First-principles data

crystal, system, functional, result
gallium(III) nitride, "N_i-P_N complex, charge 0, Cs symmetry, local vibrational mode: the highest of 4, shared by the defect's N and P", r²SCAN, fractional contribution of the defect's nitrogen atom to the kinetic energy of the mode 0.66; fractional contribution of the defect's phosphorus atom to the kinetic energy of the mode 0.30; polar angle θ of the displacement relative to c (defect N) 43 deg
indium(III) phosphide, "N_P-Be_In complex, charge +2, Cs symmetry, local vibrational mode: the 3rd highest of 9 found about its light atoms, an asymmetric P-Be-P stretch", r²SCAN, fractional contribution of the defect's beryllium atom to the kinetic energy of the mode 0.81; kinetic energy fraction of the mode localized on the larger contributor of the 2 P neighbors at 2.16 Å from the defect Be 0.09; fraction of the mode's kinetic energy on a P atom 2.16 Å from the defect's Be atom (smaller fraction of 2 such atoms) 0.09; angle between ⟨110⟩ and the displacement of the defect Be atom 0 deg
gallium(III) arsenide, "N_As-As_Ga complex, charge 0, C3v symmetry, local vibrational mode: the highest of 2, 2-fold degenerate", r²SCAN, fractional contribution of the defect's nitrogen atom to the kinetic energy of the mode 0.92; fraction of the mode's kinetic energy on a Ga atom 1.92 Å from the defect's N atom (largest fraction among 3 such atoms) 0.03; kinetic energy fraction of the mode localized on the 2nd largest contributor of the 3 Ga neighbors at 1.92 Å from the defect N 0.03; 3rd highest kinetic energy distribution (KED) fraction among the 3 gallium atoms 1.92 Å from the defect's nitrogen 0.03